Calculated properties

Compound & Case & Functional & Remark & Result \\
\hline
a shorted capacitor of tetragonal (P4mm) PbTiO3 (001) between MoO2-ended SrMoO3(001) electrodes & 17 cation planes thick, ending in PbO, cubic perovskite SrMoO3 strained to fit the film, abrupt single-domain model, at the interface that the polarization points toward & r2SCAN+rVV10 & not checked against measurements & areal density of contacts between oxygen in the film and molybdenum in the electrode 6.6 per nm²; min. contact length (film O to electrode Mo) 2.09 Å; mean contact distance d(O_film–Mo_electrode) 2.09 Å; areal density of contacts between lead in the film and molybdenum in the electrode 26.6 per nm²; min. contact length (film Pb to electrode Mo) 3.46 Å; mean contact distance d(Pb_film–Mo_electrode) 3.46 Å \\
a shorted capacitor of polar (Pca21) Hf0.5Zr0.5O2 (001) between Mo(110) electrodes & 4 cation planes thick, ordered alloy, bcc Mo strained to fit the film, abrupt single-domain model, polarization counted from cubic fluorite, at the interface that the polarization points toward & r2SCAN+rVV10 & not checked against measurements; the film reconstructed here & areal density of contacts between oxygen in the film and molybdenum in the electrode 11.4 per nm²; min. contact length (film O to electrode Mo) 2.11 Å; mean contact distance d(O_film–Mo_electrode) 2.17 Å; areal density of contacts between hafnium in the film and molybdenum in the electrode 13.9 per nm²; min. contact length (film Hf to electrode Mo) 2.79 Å; mean contact distance d(Hf_film–Mo_electrode) 3.28 Å \\
a shorted capacitor of tetragonal (P42/nmc) ZrO2 (100) between Mo(110) electrodes & 8 cation planes thick, clamped to the polar phase's lattice, pseudocubic indices, fourfold axis in the plane along the polar phase's long axis, bcc Mo strained to fit the film, abrupt single-domain model, at the wider of its two interfaces & r2SCAN+rVV10 & not checked against measurements & areal density of contacts between oxygen in the film and molybdenum in the electrode 18.8 per nm²; min. contact length (film O to electrode Mo) 2.09 Å; mean contact distance d(O_film–Mo_electrode) 2.20 Å; areal density of contacts between zirconium in the film and molybdenum in the electrode 27.5 per nm²; min. contact length (film Zr to electrode Mo) 2.72 Å; mean contact distance d(Zr_film–Mo_electrode) 3.34 Å \\